DFT results

HSE06 on r2SCAN geometries run on BAs (space group F-43m), Frank partial at the edge of an interstitial-type faulted loop, partial with b = 1/3⟨111⟩ bounding a (111) stacking fault, ξ ∥ ⟨110⟩, lowest-energy core of those found, dipole supercell with cores 17 Å apart (remark: this method missed its lab check; the cell has little or no gap, so it may not be converged) finished: highest filled level above the bulk valence band (over both cores, with a bulk gap of 1.84 eV) = 0.90 eV, lowest empty level above the bulk valence band (over both cores, with a bulk gap of 1.84 eV) = 1.21 eV
r2SCAN+rVV10 run on Ru(0001) with 6.0 Cl per nm² on its terrace, etch step *RuO2Cl + *Cl → RuO2Cl2(g) (the Ru is an adatom, and takes Cl from the terrace), 1.01 nm² cell finished: zero-point correction to the reaction energy (to the separated products) = -0.01 eV
PBEsol run on nonpolar orthorhombic Pbcn HfO2 co-doped with 6.25 cat.% Gd and 3.12 cat.% Ti and charge-compensated by vacancies on 1.56% of the oxygen sites, no applied stress, one SQS realization with cell contents Hf29Gd2TiO63 (remark: not checked against measurements) finished: shortest edge of the pseudocubic cell = 4.960 Å, middle edge of the pseudocubic cell = 5.195 Å, longest edge of the pseudocubic cell = 5.663 Å
transition-state theory on rev-vdW-DF2//r2SCAN+rVV10 (no better than guessing on published processes) run on bare Ru(0001) versus methylated amorphous SiO2 (a model of SiOCH), with 2.8 Si-CH3 and 1.4 OH per nm², initial uptake of tricarbonyl(1,3-cyclohexadiene)ruthenium after the inhibitor (dimethylamino)trimethylsilane (100 Pa; a layer with a one-molecule gap in each cell wherever it stays, which leaves SiOCH with none), 10 Pa precursor partial pressure (remark: this method missed its lab check on sticking probabilities; first steps on ideal surfaces, not a film's selectivity; one patch of a glass that a learned potential made; the limits are for a further step that takes 1 s or no time; the slab may have a lower form; this approach missed its lab check on selectivity; uptake on Ru(0001) may be too high) finished: lower limit of log10 of the uptake rate on Ru(0001) over that on SiOCH (150 °C) = 15.1, lower limit of log10 of the uptake rate on Ru(0001) over that on SiOCH (250 °C) = 13.5, lower limit of log10 of the uptake rate on Ru(0001) over that on SiOCH (350 °C) = 12.4, upper limit of log10 of the uptake rate on Ru(0001) over that on SiOCH (150 °C) = 17.6, upper limit of log10 of the uptake rate on Ru(0001) over that on SiOCH (250 °C) = 15.3, upper limit of log10 of the uptake rate on Ru(0001) over that on SiOCH (350 °C) = 13.7
harmonic transition-state theory on optB88-vdW//rev-vdW-DF2 run on the reaction Si2H6* → SiH3SiH2* + H* on Rh(111) precovered with 1.9 acac per nm², 1.57 nm² cell, acac: acetylacetonate (remark: the same calculation in rev-vdW-DF2 missed its lab check on clean surfaces' barriers; an adsorbed state may be short-lived; only a state on top of the layer, and a chemisorbed one may have been missed; it may split as it lands; the saddle is mainly another motion than the bond's breaking) finished: log10 of the forward rate constant in s⁻¹ (200 °C) = 6.6, log10 of the forward rate constant in s⁻¹ (300 °C) = 7.4, log10 of the forward rate constant in s⁻¹ (400 °C) = 7.9
binary-encounter-Bethe (BEB) theory on Hartree-Fock orbitals with an ωB97M-V threshold run on gaseous CoCl2(NH2), name: amidodichlorocobalt (remark: not checked against measurements; Hartree-Fock's electronic state may differ from DFT's) finished: total electron-impact ionization cross section at 12 eV = 0.108 Å², total electron-impact ionization cross section at 15 eV = 1.18 Å², total electron-impact ionization cross section at 20 eV = 3.74 Å², total electron-impact ionization cross section at 30 eV = 7.24 Å², total electron-impact ionization cross section at 50 eV = 10.3 Å², total electron-impact ionization cross section at 70 eV = 11.0 Å²
a collision-limit estimate on ωB97M(2)//PBE0-D3(BJ) run on gas-phase reaction ZrCp(OH)3 → ZrCp(OH)2 + OH (remark: not checked against measurements) finished: log10 of an upper bound on the high-pressure rate constant in s⁻¹ (200 °C) = -37.8, log10 of an upper bound on the high-pressure rate constant in s⁻¹ (300 °C) = -28.5, log10 of an upper bound on the high-pressure rate constant in s⁻¹ (400 °C) = -21.9
ωB97M-V//ωB97X-D3(BJ) run on gaseous AlF3(thf), name: trifluoro(tetrahydrofuran)aluminium finished: O 2p share of the orbital emptied by vertical ionization = 55 %, H 1s share of the orbital emptied by vertical ionization = 22 %, C 2p share of the orbital emptied by vertical ionization = 17 %, F 2p share of the orbital emptied by vertical ionization = 4 %, root-mean-square radius of the orbital emptied by vertical ionization = 1.6 Å
ωB97M-V//r2SCAN+rVV10 run on CH4 adsorbed on Si(111), with one CH3 on each top Si atom, coverage 0.87 per nm², intact (remark: not checked against measurements) finished: adsorption energy (negative if bound) = -0.11 eV
HSE06 ΔSCF on r2SCAN geometries run on non-crystalline InGaZnO4 formed by cooling at 3 kelvin per picosecond, hydroxyl's O at interstitial H (charge +1) (remark: a learned potential made the glass; without the cell's charged background, about 0.2 eV higher per unit of positive charge; some sites include a lasting rearrangement of the glass) finished: core-level O 1s binding-energy shift (relative to its element's mean in the defect-free film, mean over the 3 sites where it's bonded to 1 In and 1 Zn) = 0.98 eV, core-level O 1s binding-energy shift (relative to its element's mean in the defect-free film, mean over the 4 sites where it's bonded to 1 In and 2 Zn) = 1.31 eV
r²SCAN run on amorphous In-Ga-Zn oxide (In:Ga:Zn = 1:3:2), O atom (bonded to 3 Ga; 3.02 Å from the defect) at interstitial H (charge -1; as H on metal; nearest metals Ga at 1.6 Å, Zn at 1.8 Å, Ga at 3.0 Å, Ga at 3.3 Å and Zn at 3.4 Å) (remark: such values missed their lab check; a learned potential made the glass; usually not the lowest form at this charge) finished: quadrupole coupling C_Q of ¹⁷O = 6.01 MHz, field-gradient asymmetry η = 0.61
r²SCAN run on C (space group Fd-3m), fluorine interstitial finished: distance from the F atom to its nearest neighbour, C (charge 0) = 1.30 Å, distance from the F atom to its nearest neighbour, C (charge -1) = 1.29 Å
RPA@PBEsol//r2SCAN+rVV10 run on H2S adsorbed on amorphous Si3N4 with 4.3 F and 4.3 NH per nm², coverage 0.86 per nm², intact (remark: not checked against measurements; one small patch, and a learned potential made the glass; the surface is metastable, as it has a lower form) finished: adsorption energy (negative if bound) = -0.31 eV
rev-vdW-DF2 run on Ir(MeCp)(cod) adsorbed on Ir(211) precovered with 7.7 O per nm², 1.82 nm² cell, cod: 1,5-cyclooctadiene (remark: this method missed its lab check on clean surfaces; an adsorbed state may be short-lived; it binds differently on the clean surface) finished: change in adsorption energy from the clean surface (positive if weaker) = 2.03 eV
transition-state theory on ωB97M(2)//PBE0-D3(BJ) run on gas-phase reaction TiCl3(NMe2) → TiHCl3 + MeN=CH2 (remark: not checked against measurements; the saddle lies below the separated products) finished: log10 of the high-pressure rate constant in s⁻¹ (200 °C) = -11.5, log10 of the high-pressure rate constant in s⁻¹ (300 °C) = -7.2, log10 of the high-pressure rate constant in s⁻¹ (400 °C) = -4.1
LAK on r2SCAN geometries run on amorphous In-Ga-Zn oxide (In:Ga:Zn = 2:1:1), O atom (bonded to 2 In, 1 Ga and 1 Zn; 3.22 Å from the defect) at interstitial H (charge -1; as H on metal; nearest metals Zn at 1.7 Å, In at 2.0 Å, Ga at 2.7 Å, In at 3.2 Å and In at 3.3 Å) (remark: such values missed their lab check; a learned potential made the glass; usually not the lowest form at this charge) finished: quadrupole coupling C_Q of ¹⁷O = -3.71 MHz
PBEsol run on cubic GaAs, phosphorus interstitial, charge state +1 (remark: from a small supercell, whose images affect the defect strongly) finished: distance from P to As (the 3rd nearest As) = 3.22 Å, stretching force constant between P and As (the 3rd nearest As) = 0.5 eV/Å², distance from P to Ga (the 4th nearest Ga) = 3.25 Å, stretching force constant between P and Ga (the 4th nearest Ga) = 0.1 eV/Å²
r2SCAN+rVV10 run on Al-doped polar orthorhombic HfO2 (Pca2₁) with Al on 6.25% of cation sites and charge-compensating vacancies on 1.56% of O sites, (001) epitaxial film, biaxial strain of -2%, alloy modelled by one Hf30Al2O63 SQS, spatially uniform switching by oxygen transit through the metal planes, via Pbcm (remark: this method missed its lab check; real films switch at far lower fields) finished: intrinsic coercive field from the path's steepest slope (forward) = 18.0 MV/cm, intrinsic coercive field from the path's steepest slope (backward) = 14.4 MV/cm
optB88-vdW//r2SCAN+rVV10 run on clean W(110) surface, reaction HfCp(NMe2)3 → C11H22HfN3* + H* (by C-H scission; HfCp(NMe2)3 = (cyclopentadienyl)tris(dimethylamido)hafnium) at a full inhibitor layer of thiophene (bound by thiophene → C4H4S*; 2.7 per nm²), less one molecule per cell,, cell footprint 1.48 nm² (remark: not checked against measurements) finished: reaction energy (from the separated reactants to the adsorbed products) = -1.81 eV
DD-r2SCAN run on ferroelectric orthorhombic HfO2, tantalum at the hafnium position, energetically preferred configuration in each charge state (remark: not checked against measurements) finished: relaxation volume (charge 0) = -1.6 Å³
r2SCAN+rVV10 run on clean Mo(110) surface, O atom (bonded to C, and to 2 Mo of the surface; one of 2 alike) of intact adsorbed CoCp(CO)2, at a coverage of 0.89/nm² finished: bond length O-C = 1.34 Å, shortest bond length O-Mo (to the surface) = 2.18 Å, longest bond length O-Mo (to the surface) = 2.30 Å, height above the adsorbate-free surface's top heavy atom = 1.8 Å
HISS run on O vacancy in amorphous In–Ga–O with a cation ratio In:Ga of 2:1, 180-atom supercell, sample 2 (remark: a learned potential made the glass; not checked against measurements) finished: transition level below conduction band (+2/0, between each charge's most stable site) = -0.15 eV
r2SCAN+rVV10 run on organosilicate glass (SiCOH) with one methyl group to three Si (modelled as Si30C10O55H30), one CO2 molecule, at one cell's lowest site, centred 2.47 Å from the nearest atom of the undisturbed glass, closest contact C to H 2.62 Å, at rest (remark: the glass is a bond-switching model) finished: Bader charge of the molecule = -0.02 e, longest bond length in the molecule = 1.170 Å, largest displacement of an atom of the glass = 0.17 Å, strain energy of the glass = 0.02 eV
HSE06 run on alpha-Al2O3 (space group R-3c), interstitial O next to interstitial O, charge +1, spin 1/2, about C1 symmetry, nucleus: O with 1 O at 1.33 Å and 2 Al at 1.82 to 2.16 Å, 1.33 Å from the atom with the most spin finished: net p spin on the atom (in its PAW sphere) = 0.218 electrons